{"formula": "CsLiO", "sg": "P4/nmm", "case": "gap: G0W0", "xc": "the Bethe-Salpeter equation (on r2SCAN's bands, from G0W0's gap)", "calculated photon energy of the first bright exciton (counted from G0W0's gap) [eV]": 3.54}